Simulation summary

formula & space group & case & theory & remark & result \\
\hline
Cu3Au-type MnNi3 & - & substitutional cadmium on the manganese site, 1/8 substitution & SevenNet-0 (machine-learned potential) & - & ΔE_sub 0.91 eV \\
F6 Mo1 Sr1 & I4/m & - & BEEF-vdW & - & near-E_F spin polarization 100 %; largest local magnetic moment (spin contribution) 1.722 μB \\
tetragonal perovskite SnTiO3 & P4mm & Al substituting for Sn, 25% Al & DFT-LDA & doubtful & cell spin magnetic moment 0.123 μB; largest local magnetic moment (spin contribution) 0.030 μB \\
Np1 O1 Se1 & P4/nmm & neutral missing selenium atom, supercell of 24 atoms & DFT (PBEsol) & - & mean outward displacement of first-shell atoms from the defect site -0.035 Å; maximum displacement of a host atom from its unrelaxed position 0.091 Å \\
rock salt sodium hydride(001) surface & - & film thickness 11.9 Å & r2SCAN meta-GGA & - & specific surface energy 0.26 J/m2 \\
Ba3 Ca1 N2 Sb2 Sr2 & Fmmm & - & DFT-LDA & - & enthalpy of mixing ΔH_mix from the P4/mmm end members SrCa2NSb and SrBa2NSb 17.15 meV atom⁻¹ \\
Ba3 N2 O1 Zn1 & P4/mmm & substitutional arsenic on the nitrogen site, 1/8 substitution & HSE06 hybrid DFT & - & unit-cell parameter a 4.138 Å; c-axis length 9.480 Å; mean dopant–nearest-neighbour distance 2.194 Å; volume change per atom 5.146 % \\
As1 Sc2 & P4/nmm & - & vdW-DF-cx & - & DOS within ~0.2 eV of E_F 0.791 states/eV per atom \\
Ag2 Ga2 Zn3(001) surface & C2/m & film thickness 13.0 Å & DFT (PBEsol) & - & workfunction 4.48 eV \\
Cu1 Pt1 Sb1(001) surface & Cmce & film thickness 12.9 Å & HISS & - & DOS within ~0.2 eV of E_F 0.403 states/eV per atom \\
Cs2Sn2O3 & R-3m & neutral Cs vacancy (site 1 of 2), 28-atom cell & DFT (PBEsol) & - & calculated widest DOS gap near the Fermi level E_F 1.057 eV; calculated energy gap between occupied and unoccupied states 0.000 eV \\
pašavaite (Pd3Pb2Te2) & - & neutral missing palladium atom (9-fold site), 28-atom supercell, elemental reference states & SevenNet-l3i5 (machine-learned potential) & - & E_form 0.73 eV \\